diplatinum silicide (Pt2Si) (space group I4/mmm) (+1.8% shear deformation between [110] and [001]) was studied in HSE06, where its density of electronic states g(E) within roughly 0.2 eV on either side of the Fermi level equals 0.204 states/eV per atom, its mean carrier speed at the Fermi energy equals 12.59 10⁵ m/s, its strain energy equals 1.130 meV atom⁻¹ and its shear stress τ equals 1.282 GPa.
Within GGA-PBEsol, Cu7Al (space group Fm-3m) is found to have a density of electronic states g(E) within roughly 0.2 eV on either side of the Fermi level of 0.267 states/eV per atom.
PdNi2AgIn2 (space group Cmmm) was studied in PBEsol+SOC, where its density of electronic states g(E) within roughly 0.2 eV on either side of the Fermi level equals 0.600 states/eV per atom.
Within HISS, RuPdAs (space group P4/nmm) is found to have a density of electronic states g(E) within roughly 0.2 eV on either side of the Fermi level of 0.719 states/eV per atom.
Sr2Li3Al4Si (space group P-4m2) (in the unit cell of Sr2Zn3Al4Si) was studied in LDA, where its density of electronic states g(E) within roughly 0.2 eV on either side of the Fermi level equals 0.453 states/eV per atom.
Within LDA, V2Ga (space group I4/mmm) is found to have a density of electronic states g(E) within roughly 0.2 eV on either side of the Fermi level of 0.884 states/eV per atom and a mean carrier speed at the Fermi energy of 2.722 10⁵ m/s.
Y6Al2C (space group Fm-3m) was studied in optB88-vdW, where its density of electronic states g(E) within roughly 0.2 eV on either side of the Fermi level equals 0.667 states/eV per atom.
Hf2ZrTiN4 (space group P4mm) was studied in rVV10, where its density of electronic states g(E) within roughly 0.2 eV on either side of the Fermi level equals 0.360 states/eV per atom.
A15 V3Ga (space group Pm-3n) was studied in GW (G0W0@PBEsol), where its density of electronic states g(E) within roughly 0.2 eV on either side of the Fermi level equals 1.708 states/eV per atom.
Sc4NO3 (space group Pm-3m) was studied in AM05, where its density of electronic states g(E) within roughly 0.2 eV on either side of the Fermi level equals 0.310 states/eV per atom.
Within MS-PBEl, NbTi3N4 (space group Pmmm) (in the unit cell of HfTi3N4) is found to have a density of electronic states g(E) within roughly 0.2 eV on either side of the Fermi level of 0.408 states/eV per atom.
Within r2SCAN+SOC, Cu5Ge (space group C2/m) is found to have a density of electronic states g(E) within roughly 0.2 eV on either side of the Fermi level of 0.294 states/eV per atom.
Within rVV10+SOC, MnCuSe2 (space group P-4m2) is found to have a density of electronic states g(E) within roughly 0.2 eV on either side of the Fermi level of 0.422 states/eV per atom, a maximum atom-resolved spin moment of 3.693 Bohr magnetons and a maximum absolute local orbital moment of 0.029 Bohr magnetons.
MgZrZn2 (space group Amm2) was studied in BEEF-vdW, where its density of electronic states g(E) within roughly 0.2 eV on either side of the Fermi level equals 0.627 states/eV per atom and its mean carrier speed at the Fermi energy equals 3.972 10⁵ m/s.
RuCo2Ni2 (space group R-3m) was studied in HISS, where its density of electronic states g(E) within roughly 0.2 eV on either side of the Fermi level equals 0.419 states/eV per atom, its spin polarisation near the Fermi level equals -40.85 % and its maximum atom-resolved spin moment equals 1.855 Bohr magnetons.
CuPd2 (space group I4/mmm) was studied in r²SCAN, where its density of electronic states g(E) within roughly 0.2 eV on either side of the Fermi level equals 1.122 states/eV per atom, its mean carrier speed at the Fermi energy equals 3.257 10⁵ m/s, its G_VRH equals 55.86 GPa, its VRH Young's modulus equals 151.7 GPa, its elastic modulus C11 equals 268.2 GPa and its elastic modulus C12 equals 113.1 GPa.
Within WC, MgPtZn (space group Pm) is found to have a density of electronic states g(E) within roughly 0.2 eV on either side of the Fermi level of 0.301 states/eV per atom.
Hf3Cu2Zn (space group P4/mmm) was studied in LAK, where its density of electronic states g(E) within roughly 0.2 eV on either side of the Fermi level equals 0.482 states/eV per atom, its spin polarisation near the Fermi level equals -29.65 % and its maximum atom-resolved spin moment equals 0.514 Bohr magnetons.
Within GGA-PBEsol, CrB-type YGe (biaxially strained by +0.8% in the (001) plane) is found to have a density of electronic states g(E) within roughly 0.2 eV on either side of the Fermi level of 0.485 states/eV per atom, a mean carrier speed at the Fermi energy of 4.670 10⁵ m/s, a strain energy of 1.534 meV atom⁻¹ and an average of the two in-plane principal stresses (tension taken as positive) of 1.424 GPa.
Within HSE06, Y2IrSi (space group Amm2) is found to have a density of electronic states g(E) within roughly 0.2 eV on either side of the Fermi level of 0.486 states/eV per atom, a mean carrier speed at the Fermi energy of 3.843 10⁵ m/s, a G_VRH of 34.99 GPa, a VRH Young's modulus of 93.79 GPa, a ν (Hill average) of 0.340 and an aggregate compressional wave velocity VP of 4.383 km s⁻¹.
Within LDA, HfRhNiCu (space group Pmmm) (biaxially strained by +0.8% in the (001) plane) is found to have a density of electronic states g(E) within roughly 0.2 eV on either side of the Fermi level of 0.287 states/eV per atom, a mean carrier speed at the Fermi energy of 2.960 10⁵ m/s, a strain energy of 1.658 meV atom⁻¹ and an average of the two in-plane principal stresses (tension taken as positive) of 2.546 GPa.
PtPbSeTe (space group Pmn21) was studied in rVV10, where its density of electronic states g(E) within roughly 0.2 eV on either side of the Fermi level equals 0.471 states/eV per atom.
Rh3NiGa2 (space group P-3m1) was studied in optB88-vdW+SOC, where its density of electronic states g(E) within roughly 0.2 eV on either side of the Fermi level equals 0.915 states/eV per atom, its maximum atom-resolved spin moment equals 0.562 Bohr magnetons and its maximum absolute local orbital moment equals 0.069 Bohr magnetons.
Within GGA-PBEsol, InYO2 (space group P63/mmc) is found to have a density of electronic states g(E) within roughly 0.2 eV on either side of the Fermi level of 0.204 states/eV per atom, a G_VRH of 37.10 GPa, a VRH Young's modulus of 100.1 GPa, an elastic modulus C11 of 151.4 GPa, an elastic modulus C12 of 72.16 GPa and an elastic modulus C13 of 81.04 GPa.